{"compound": "amorphous HfO2 with 6.7 OH groups/nm²", "system": "surface Hf atom (bonded to 7 O; 2.5 Å below the adsorbate-free surface's top heavy atom) beside reacted HCl (split into Cl (on Hf) and H (on O)), 0.84 nm⁻² coverage", "method": "r²SCAN+rVV10", "remark": "one small patch, and a learned potential made the glass; other products may be lower", "length of the shortest hafnium–oxygen bond [Å]": 2.00, "Hf-O bond length (max) [Å]": 2.48}